| Formula | Symmetry | System | experimental value | Theory | Remark | ΔHf [eV/atom] |
|---|---|---|---|---|---|---|
| Cu2WS2Se2 | Fmm2 | - | - | PET-MAD-S 1.6+D3(BJ) (machine-learned potential) | - | -0.47 |
| triclinic silver manganese phosphate (AgMnPO4) | P-1, triclinic | - | - | TPSS | doubtful: it includes the strain energy of another functional's geometry | -1.61 |
| In4GaBP3As3 | Cm | - | - | DFT (r2SCAN) | - | -0.26 |
| monoclinic Hf4ZrSe10 | C2/m, monoclinic | 2D slab, 1-layer-thick film | - | PET-OMAD-S+D3(BJ) (machine-learned potential) | - | -1.13 |
| ZrSiC2 | R3m | - | - | DFT (r2SCAN) | - | -0.11 |
| orthorhombic HfTaNbTiO8 | Cmm2, orthorhombic | - | - | DFT-PBE | - | -2.90 |
| orthorhombic cesium strontium bromide (CsSrBr3) | Pnma, orthorhombic | - | - | DFT (LDA) | doubtful: it includes the strain energy of another functional's geometry | -2.30 |
| monoclinic Sn3SiS8 | C2, monoclinic | - | - | DFT-PBEsol | doubtful: it includes the strain energy of another functional's geometry | -0.40 |
| rutile WO2 | P42/mnm | - | WO2 (P21/c): formation enthalpy = -589.5 kJ/mol, or -2.037 eV/atom (298.15 K) | AM05 | - | -1.89 |
| rhombohedral Sn2Ge3Si3 | R3m, rhombohedral | - | - | DFT-PBEsol | - | 0.10 |
| orthorhombic TiCuAl2 | Imm2, orthorhombic | - | - | PET-OMat-S (machine-learned potential) | - | -0.20 |
| In3PAsSb | Cm | - | - | DFT (r2SCAN) | - | -0.31 |